PBEsol run on GaBP2 (space group P-4m2), -1% biaxial strain in the (001) plane finished: Voigt–Reuss–Hill shear modulus = 83.04 GPa, E_Hill = 203.7 GPa, elastic modulus C11 = 243.4 GPa, elastic modulus C12 = 41.16 GPa, elastic modulus C13 = 77.33 GPa, elastic modulus C33 = 241.2 GPa
PET-MAD-S 1.6 (machine-learned potential) run on Al4AsP3 (space group P-4m2) finished: Voigt–Reuss–Hill shear modulus = 45.80 GPa, E_Hill = 114.5 GPa, elastic modulus C11 = 146.4 GPa, elastic modulus C12 = 26.45 GPa, elastic modulus C13 = 55.80 GPa, elastic modulus C33 = 117.0 GPa